First-principles data

## amorphous InGaZnO4 (cooled at 270 K/ps), O atom (bonded to 1 In and 3 Zn at 1.93 to 2.16 Å), defect-free, quenched sample 1
HSE06 on r2SCAN geometries results
remark: such values missed their lab check; a learned potential made the glass
C_Q(¹⁷O): -1.14 MHz